Te₅S (space group C2), temperature: 300, bands: hse06, carriers: holes, doping: 19 | strained cells' levels (r2SCAN, without spin-orbit coupling) | holes' deformation potential: 2.5 eV